Q: What does a hydrogen-like model (on r2SCAN's band mass) give for Li on C's site in Li4C3 [C2/m] (remark: a hydrogen-like estimate)?
A: The donor level below the CBM (DD-RSH-CAM) is 0.05 eV.

Q: What does the study of a defect in DD-RSH-CAM (with r2SCAN's lattice and size correction) give for P on Se's site in MgZn3Se4 [I-42m]?
A: The donor level below the CBM (DD-RSH-CAM) is 2.59 eV, the defect acceptor ionization energy E_A − E_V from DD-RSH-CAM is 1.16 eV and the DD-RSH-CAM energy separation between the deepest defect level and the nearer of the VBM and CBM is 1.16 eV.

Q: What does the study of a defect in DD-RSH-CAM (with r2SCAN's lattice and size correction) give for a Mg-for-Si substitution in 6H-SiC?
A: The donor level below the CBM (DD-RSH-CAM) is 2.65 eV, the defect acceptor ionization energy E_A − E_V from DD-RSH-CAM is 1.03 eV and the DD-RSH-CAM energy separation between the deepest defect level and the nearer of the VBM and CBM is 1.51 eV.

Task: estimate the the study of a defect in DD-RSH-CAM (with r2SCAN+rVV10's lattice and size correction) result for interstitial Mg in dimorphite (As4S3) [Pnma].
Answer: donor level below the CBM (DD-RSH-CAM) 1.96 eV, defect acceptor ionization energy E_A − E_V from DD-RSH-CAM 2.85 eV and DD-RSH-CAM energy separation between the deepest defect level and the nearer of the VBM and CBM 1.47 eV